amorphous indium gallium zinc oxide with an atomic ratio of In:Ga:Zn = 1:1:4, O atom (bonded to 1 In, 1 Ga and 2 Zn at 1.85 to 2.11 Å), pristine structure from quench run 1
functional: HSE06 on r2SCAN geometries
remark: such values missed their lab check; a learned potential made the glass
C_Q(¹⁷O): 2.33 MHz

α-quartz SiO2 (space group P3221), nitrogen atom occupying an oxygen lattice site next to a copper interstitial defect (N(O)–Cu(i)), charge +1, spin 1/2, about C1 symmetry, nucleus: O with 2 Si at 1.64 to 1.67 Å and 1 Cu at 2.20 Å, 2.2 Å from the atom with the most spin
functional: HSE
smallest-magnitude principal value of the ¹⁷O hyperfine tensor: -19.7 MHz
principal component of A(¹⁷O) with the second-largest magnitude: -19.8 MHz
oxygen-17 hyperfine interaction tensor eigenvalue farthest from zero: -33.8 MHz
core-polarization contribution to the ¹⁷O isotropic hyperfine coupling constant: 3.07 MHz

gaseous Mo(NtBu)Cl2, name: (tert-butylimido)dichloromolybdenum
functional: ωB97X-D3(BJ)
Mo–N distance: 1.680 angstrom
centre-to-ligand Mo–Cl distance: 2.291 angstrom
bond angle ∠(Cl–Mo–Cl): 128 deg
chlorine–molybdenum–nitrogen angle: 116 deg

gas-phase reaction CoCp(CO) + C6H5OH → CoH(OC6H5)Cp(CO), second reactant: a molecular model of a phenolic hydroxyl; surface modeled: an oxidised carbon mask, or a resist
functional: ωB97X-D3(BJ)
Δ‡S at 298 K and 1 bar (singlet PES, referenced to separated reactants): -196.2 J/(mol K)
ΔZPVE from the separated reactants to the singlet TS: -5.2 kJ mol⁻¹

β-Si3N4 (0001) facet functionalized with NH2 at 6.0/nm² and NH at 6.0/nm², F atom (in C2F3O2, which has no bond to the surface; bonded to C; one of 3 alike) of reacted CF3COOH (split into C2F3O2 (with no bond to the surface) and H (on N)), θ = 0.67 nm⁻²
functional: r2SCAN on r2SCAN+rVV10 geometries
remark: other products may be lower
ground-state QTAIM charge of F: -0.67 e
atoms-in-molecules (AIM) charge on F with the core vacancy present and its charge counted: 0.07 e
increase in the adsorbate's Bader electron population with the core hole (an overestimate of the charge transfer): 0.07
range (max − min) of F 1s shifts over like atoms in the initial-state approximation: 0.09 eV

gas-phase reaction IrCl → Ir + Cl
functional: a collision-limit estimate on PBE0-D3(BJ)
remark: not checked against measurements; spin-orbit coupling is treated only roughly
log10(k∞,max/s⁻¹) at 200 °C: -22.3
log10(k∞,max/s⁻¹) at 300 °C: -15.8
log10(k∞,max/s⁻¹) at 400 °C: -11.2

C2H5* dissociation into CH3* + CH2* on ScSi(010) with a mixed Sc/Si termination (c < a < b)
functional: rev-vdW-DF2
breaking C–C bond length in the transition state: 2.22 angstrom
absolute value of the transition-state imaginary frequency, frozen slab: 458 cm^-1
net Bader charge of the adsorbate at the transition state: -1.11 e
ZPE correction to the forward barrier: -0.15 eV

gas-phase dissociation Cu(nacnac)(NH3) → Cu(NH3) + nacnac, nacnac: N,N'-dimethyl-2,4-pentanediiminato
functional: ωB97M-V//ωB97X-D3(BJ)
remark: not checked against measurements
bond strength (BDE, 0 K): 3.73 eV

dissociative electron capture by gaseous PtF6 to give PtF5 + F⁻
functional: ωB97M-V//ωB97X-D3(BJ)
remark: not checked against measurements; far from the other functionals
thermochemical threshold Eth(0 K): -1.43 eV

doubly H-occupied O vacancy in amorphous indium gallium zinc oxide (In:Ga:Zn = 2:1:2)
functional: HISS
remark: a learned potential made the glass; not checked against measurements; a larger cell would probably lower r2SCAN's barrier at some sites
site-to-site standard deviation of the lowest single-hop barrier from two metal-bound H atoms to one metal-bound H and a hydroxyl group in charge state 0: 0.46 eV
std. dev. over sites of the lowest activation energy Ea for forming H2 from two metal–hydrogen bonds in one step (charge 0): 0.49 eV

Nb (space group Im-3m), unsupported 1.88-nm-thick nanosheet with (110) faces, made, at 300 K, for charge transport in the [1-1-1] direction in a slab of 8 atomic planes
functional: PBEsol on rescaled r2SCAN geometries
remark: not checked against measurements
ballistic electrical conductance per unit width with a rigid -0.2 eV shift of the Fermi level: 37.2 G₀/nm
ballistic electrical conductance per unit width with a rigid -0.1 eV shift of the Fermi level: 35.3 G₀/nm
ballistic electrical conductance per unit width with a rigid +0.1 eV shift of the Fermi level: 33.7 G₀/nm
ballistic electrical conductance per unit width with a rigid +0.2 eV shift of the Fermi level: 31.8 G₀/nm

AlClF2(ads) → AlClF(ads) + F(ads) on RhAl(110) with mixed Al/Rh termination
functional: rev-vdW-DF2
remark: this method puts whole depositions too far uphill
energy change of the surface reaction, each species adsorbed on its own: 0.54 eV

a-InGaZnO4 obtained at a quenching rate of 270 K ps⁻¹, O atom (bonded to 2 In and 1 Ga; 1.85 Å from the defect) at an O vacancy holding two H (charge +2; as one H on metal and a hydroxyl; the missing O was bonded to 2 In and 2 Ga; nearest metals Ga at 1.8 Å, In at 2.0 Å, Ga at 2.4 Å, In at 2.6 Å and In at 3.7 Å)
functional: r²SCAN
remark: not checked against measurements; a learned potential made the glass; without the cell's charged background, about 0.2 eV higher per unit of positive charge; with the core hole its sign may differ
O 1s binding energy shift without final-state effects, relative to the O average in the defect-free film: 0.29 eV
initial-state O 1s core-level binding energy shift relative to the same atom in the defect-free structure: 0.40 eV

dissociation of adsorbed SiO into O* and Si* on Ru(0001) at a Si precoverage of 15.7 nm⁻², surface cell area 1.02 nm²
functional: r2SCAN+rVV10//rev-vdW-DF2
remark: not checked against measurements; the layer is metastable
energy change of the surface reaction, each species adsorbed on its own: 0.08 eV

gaseous GeBrI3, name: bromotriiodogermane
functional: binary-encounter-Bethe (BEB) theory on Hartree-Fock orbitals with an ωB97M-V threshold
remark: not checked against measurements
electron-impact total ionization cross section (TICS) at 70 eV: 21.4 Å²
electron-impact total ionization cross section (TICS) at 100 eV: 19.6 Å²
electron-impact total ionization cross section (TICS) at 200 eV: 14.2 Å²
electron-impact total ionization cross section (TICS) at 500 eV: 7.79 Å²
electron-impact total ionization cross section (TICS) at 1000 eV: 4.59 Å²

Cu2Al3 (space group P-3m1), off-center Cl on Cu's site
functional: RPBE
remark: not checked against measurements
relative formation energy of Cl (most stable site = 0) under extreme Cu-rich conditions, at which a native defect forms at no energy cost: 0.00 eV
relative formation energy of Cl (most stable site = 0) under extreme Al-rich conditions, at which a native defect forms at no energy cost: 0.00 eV
relative formation energy of Cl (most stable site = 0) at chemical potentials midway between the two limits: 0.00 eV

gaseous AuMe(PF3)⁺, doublet, cation of: methyl(trifluorophosphine)gold
functional: ωB97X-D3(BJ)
Au–C distance: 2.219 angstrom
Au–P distance: 2.269 angstrom
carbon–gold–phosphorus angle: 180 deg

an adlayer of CH3 on Si/Ti-terminated C54-TiSi2(131) (axes a < b < c), 1.11 nm² cell
functional: r2SCAN+rVV10//rev-vdW-DF2
remark: not checked against measurements
average adsorption energy per adsorbate at a coverage of 0.9 nm⁻² (negative if bound): -2.25 eV
average adsorption energy per adsorbate at a coverage of 2.7 nm⁻² (negative if bound): -2.21 eV
average adsorption energy per adsorbate at a coverage of 5.4 nm⁻² (negative if bound): -2.18 eV
average adsorption energy per adsorbate at a coverage of 7.2 nm⁻² (negative if bound): -2.07 eV
average adsorption energy per adsorbate at a coverage of 8.1 nm⁻² (negative if bound): -1.99 eV
average adsorption energy per adsorbate at a coverage of 9.0 nm⁻² (negative if bound): -1.90 eV

amorphous indium gallium oxide with an atomic In:Ga ratio of 1:1, Ga atom (bonded to 6 O; 2.77 Å from the defect) at interstitial H (charge +1; as a hydroxyl; nearest metals Ga at 2.4 Å, In at 2.7 Å, Ga at 2.8 Å, In at 2.9 Å and In at 3.1 Å)
functional: r²SCAN
remark: not checked against measurements; a learned potential made the glass; includes a lasting rearrangement of the glass; without the cell's charged background, about 0.2 eV higher per unit of positive charge; with the core hole its sign may differ
Ga 1s binding energy shift without final-state effects, relative to the Ga average in the defect-free film: 0.13 eV
initial-state Ga 1s core-level binding energy shift relative to the same atom in the defect-free structure: 0.29 eV

pair of neutral Al and Os atoms in vacuum, lowest state found, E(AB) − E(A) − E(B)
functional: scalar-relativistic Hartree-Fock
remark: not checked against measurements; lacks spin-orbit coupling, which matters here
interatomic potential energy U(r) at r = 1.5 Å: 13.73 eV
interatomic potential energy U(r) at r = 1.6 Å: 8.797 eV
interatomic potential energy U(r) at r = 1.8 Å: 3.041 eV
interatomic potential energy U(r) at r = 2 Å: 0.719 eV
interatomic potential energy U(r) at r = 2.2 Å: -0.434 eV

beryllium and hafnium co-doped AlN, rocksalt phase, at 4.17% and 4.17% of the cation sites, respectively, zero stress, one Al44Be2Hf2N48 special quasirandom structure (SQS)
functional: r2SCAN+rVV10
ECN of N: 5.8
average bond length of N: 2.018 angstrom

elementary step SiH2N(CH3)2* + * → N(CH3)2* + SiH2* on Si-terminated Mo3Si(110)
functional: rev-vdW-DF2
remark: further bonds break past the saddle
TS N···Si distance (bond cleavage): 2.84 angstrom
absolute value of the transition-state imaginary frequency, frozen slab: 133 cm^-1
net Bader charge of the adsorbate at the transition state: -0.88 e
ZPE correction to the forward barrier: -0.09 eV

dimerized Si(100)-(2×1) with one terminal Si-F bond per dimer atom, etch step (*Si)2(*SiF)SiF + HF(g) → (*Si)(*SiF)SiF2 + *SiH (HF breaking the Si-Si back bond; doped with P; P in place of a subsurface Si, two bonds from the site), 1.18 nm² surface cell
functional: r2SCAN+rVV10
remark: this method missed its lab check on barriers; a state is metallic, and so sensitive to the k-mesh; for very heavy doping, and the dopant's effect is uncertain by about 0.1 eV
barrier height ΔE‡ above the adsorbed pre-reaction complex: 1.64 eV
ΔE‡ measured from the separated reactants: 1.18 eV
Ea (reverse): 1.84 eV

intrinsic (111) fault in a sphalerite-structure Zn0.667Mg0.333Se random alloy, segregation not included
functional: r²SCAN
remark: this method missed its lab check
planar fault energy: 3.0 mJ/m²

amorphous indium gallium zinc oxide with an atomic ratio of In:Ga:Zn = 1:4:1, O atom (neighbours Zn at 1.97 Å (which has 4 O), Zn at 2.00 Å (5 O), Ga at 2.03 Å (5 O), In at 2.35 Å (4 O); 3.25 Å from the defect) at an O vacancy holding one H (charge 0; as H on metal; the missing O was bonded to 1 In, 1 Ga and 1 Zn; nearest metals Ga at 1.7 Å, In at 1.8 Å, Zn at 2.1 Å, Ga at 3.5 Å and Zn at 3.6 Å)
functional: LAK on r2SCAN geometries
remark: a learned potential made the glass; it may ionize in a larger cell; this form is never the stable one in HSE06
s-like net spin within the atom's PAW radius: 0.007 electrons
atomic p spin population (PAW sphere): 0.049 electrons

gas-phase dissociation Si(OEt)2⁺ → Si(OEt)⁺ + OEt
functional: ωB97M-V//ωB97X-D3(BJ)
remark: not checked against measurements; a structure keeps a stray imaginary mode
dissociation energy at 0 K: 2.31 eV

Al (space group Fm-3m), open step along [11-2] on the (111) surface, unreconstructed, one layer high, from the vicinal (354) surface with terraces 11.4 Å wide
functional: LDA on rescaled PBEsol geometries
remark: the same calculation in r2SCAN+rVV10 missed its lab check
energy to form one repeat length of step edge: 476 meV
E_step per unit length: 97.4 meV/Å

TiO2 in the rutile structure, film orientation: (110), biaxial strain: -3%, SG: C2/m, axes: ideal rutile cell, a ≤ b, T: 0 K, single domain, constant strain
functional: DFT-LDA
remark: the same calculation in r2SCAN+rVV10 missed its lab check; functionals give different space groups; undoped rutile TiO2 comes out much too soft
minimum principal static relative permittivity: 43.2
middle eigenvalue of ε_static: 78.3
maximum static dielectric eigenvalue ε_max: 104

gaseous Sn(O2CH)2, name: bis(formato)tin
functional: ωB97M-V//ωB97X-D3(BJ)
GS spin multiplicity: 1

a-Si:H with 10 at.% H (H12Si108 model), reaction Si-Si + H2 → Si-H + H-Si of one molecule with one Si-Si bond, for a typical Si–Si bond of 2.44 Å, with 4 Si neighbors on the attacked atom and 4 on the leaving atom, whose other bonds make angles of 99°, 107° and 132° with this bond
functional: r2SCAN+rVV10
remark: not checked against measurements; a learned potential made the glass; some cells of the glass have a lower form
encounter complex energy relative to the infinitely separated molecule and glass: 0.23 eV

t-ZrO2 (space group P42/nmc) co-doped with 6.25% Y and 6.25% Sc on cation sites plus 3.12% compensating V_O per O site, zero stress, one Zr28Y2Sc2O62 special quasirandom structure (SQS)
functional: HSE
remark: the same calculation in r2SCAN+rVV10 missed its lab check; the tetragonal cell is distorted, and is tetragonal only on average
tr(ε^S)/3 (static, relative): 30.2
lowest principal static κ at fixed strain: 27.3
middle principal static relative permittivity at fixed strain: 27.6
highest principal static k value at fixed strain: 35.8

gas-phase reaction TaHI4 → TaI3 + HI
functional: transition-state theory on ωB97M(2)//ωB97M-V
remark: not checked against measurements; the saddle lies below the separated products; the products need a change of spin
log10 of the high-pressure-limit rate constant in s⁻¹ at 200 °C: -12.6
log10 of the high-pressure-limit rate constant in s⁻¹ at 300 °C: -8.0
log10 of the high-pressure-limit rate constant in s⁻¹ at 400 °C: -4.7